Computed values

adsorbate-free W (110) facet, surface W atom (bonded to 10 W, and to 3 C of the adsorbate; 0.1 Å above the adsorbate-free surface's top heavy atom) beside intact adsorbed benzaldehyde, adsorption density 0.88 nm⁻² by r2SCAN ΔSCF on r2SCAN+rVV10 geometries (remark: its lab check passed, but had no case like this) => core-level W 4f7/2 binding energy (from the Fermi level, calibrated to one measured line) 31.25 eV, core-level W 4f7/2 binding-energy shift (relative to the substrate's own line) -0.14 eV, initial-state part of the W 4f7/2 shift (relative to the substrate's own line) 0.01 eV, final-state (screening) part of the W 4f7/2 shift (relative to the substrate's own line) -0.15 eV